DFT results

- Sr2NiTeO6 in Immm, 120° spin-spiral state: HSE06 largest spin moment on one atom 1.717 μB, energy relative to the parallel start -35.19 meV per Ni atom